Calculated properties

At the r2SCAN level, Sn5V6O24 in P1, triclinic shows a magnetic moment per atom of 0.00 μB per atom.
According to r2SCAN+rVV10, Ba5Sr2Cu2Bi in Cmc21 (remark: the magnetic order is undecided) has a magnetic moment per atom of 0.11 μB per atom.
At the r2SCAN level, Li2Cu2Mg2PH4Cl9 in P1, triclinic shows a magnetic moment per atom of 0.00 μB per atom.
According to r2SCAN, Zn2BeS3 in Cmc21, orthorhombic has a magnetic moment per atom of 0.00 μB per atom.
At the HSE06 level, Rb2Cu2ThS4 in C2/m shows a magnetic moment per atom of 0.00 μB per atom.
According to r2SCAN, LaCo3Ga4 in P4/mmm has a magnetic moment per atom of 0.00 μB per atom.
At the r2SCAN level, Ni3Zn2B in P4132 shows a magnetic moment per atom of 0.00 μB per atom.
According to r2SCAN+rVV10, CsScO2 in P4/nmm, tetragonal has a magnetic moment per atom of 0.00 μB per atom.
At the r2SCAN+rVV10 level, KLa4Ti12Bi18 in C2/m, monoclinic (remark: the magnetic order is undecided) shows a magnetic moment per atom of 0.03 μB per atom.
At the r2SCAN level, Sr2ZrMoO6 in P21/c, monoclinic shows a magnetic moment per atom of 0.00 μB per atom.
At the PBE0 level, NaAgBeSiS4 in I-4, tetragonal shows a magnetic moment per atom of 0.00 μB per atom.
According to HSE06, NaLiBi2O6 in R3 has a magnetic moment per atom of 0.00 μB per atom.
At the r2SCAN level, Zn2Sn3Ta2O13 in P21/c shows a magnetic moment per atom of 0.00 μB per atom.
At the r2SCAN+rVV10 level, NdAgThTe4 in P2/m (remark: 4f moments left out) shows a magnetic moment per atom of 0.00 μB per atom.
At the r2SCAN level, Ni6IrO8 in Fm-3m, cubic shows a magnetic moment per atom of 0.07 μB per atom.
At the r2SCAN+rVV10 level, KIr2ZnGe2 in P4/nmm, tetragonal shows a magnetic moment per atom of 0.00 μB per atom.
At the r2SCAN level, Ti8Mo9Al47 in Pmmm, orthorhombic (remark: the magnetic order is undecided) shows a magnetic moment per atom of 0.03 μB per atom.
According to r2SCAN+rVV10, YGeS in P4/nmm has a magnetic moment per atom of 0.00 μB per atom.
At the r2SCAN+rVV10 level, YSc3C3 in P2221, orthorhombic shows a magnetic moment per atom of 0.00 μB per atom.
According to r2SCAN, CdZn3Sn4N8 in P-4 has a magnetic moment per atom of 0.00 μB per atom.
At the r2SCAN level, Ti4NiAg2 in I4/mmm, tetragonal (remark: the magnetic order is undecided) shows a magnetic moment per atom of 0.00 μB per atom.
According to r2SCAN, Na2Zr6Ta3C6O6 in C2/m has a magnetic moment per atom of 0.00 μB per atom.
At the r2SCAN level, ZnIn2TiO6 in R3 shows a magnetic moment per atom of 0.00 μB per atom.
According to HSE06, BaSm2O4 in Pnma, orthorhombic (remark: 4f moments left out) has a magnetic moment per atom of 0.00 μB per atom.